{"compound": "LaZrNO2", "space_group": "Pmma, orthorhombic", "system": "at 2.5 GPa", "method": "r2SCAN", "longest La bond length in the first coordination shell [angstrom]": 2.412, "volume change [%]": -1.451}
{"compound": "NaLaAg2Zn2", "space_group": "Cm, monoclinic", "system": "+0.8% uniaxial strain along [010]", "method": "PBEsol", "longest La bond length in the first coordination shell [angstrom]": 3.778, "mean lateral strain ε_lat [%]": -0.258}
{"compound": "LaYC2I2", "space_group": "Cm", "system": "+3.6% biaxial strain in the (001) plane", "method": "PBE+D3(BJ)", "longest La bond length in the first coordination shell [angstrom]": 2.911, "relative change in the (001) interplanar spacing [%]": -2.334}
{"compound": "La2Pd2ZnSn", "space_group": "Pc, monoclinic", "system": "-1.2% biaxial strain in the (100) plane", "method": "PBEsol", "longest La bond length in the first coordination shell [angstrom]": 3.977, "relative change in the (100) interplanar spacing [%]": 2.055}